Computed values

compound; case; method; remark; result
t-Hf₀.₅Zr₀.₅O₂ (space group P42/nmc) co-doped with 6.25% Al and 3.12% Si on cation sites plus 1.56% compensating V_O per O site; fully relaxed, single Zr₁₅Hf₁₄Al₂SiO₆₃ SQS; LDA; "the same calculation in r2SCAN+rVV10 missed its lab check; the tetragonal cell is distorted, and is tetragonal only on average"; "mean static relative permittivity at constant strain 29.7; minimum principal static dielectric constant (clamped, constant strain) 19.5; middle principal static relative permittivity at fixed strain 33.7; largest principal static dielectric constant at fixed strain 35.9"
monoclinic (P21/c) HfO2 with Gd on 6.25% of the cation sites and compensating vacancies on 1.56% of the O sites; clamped to the polar phase's (001) plane at -2% biaxial strain, in its own lowest orientation, one quasi-random Hf30Gd2O63 cell; r2SCAN+rVV10; not checked against measurements; "mean static relative permittivity at constant strain 16.4; clamped out-of-plane static dielectric constant with the long axis normal to the film and the 2-fold axis in-plane 14.5; ⟨ε∞⟩ 4.56; minimum principal static dielectric constant (clamped, constant strain) 14.1; middle principal static relative permittivity at fixed strain 17.2; largest principal static dielectric constant at fixed strain 17.9"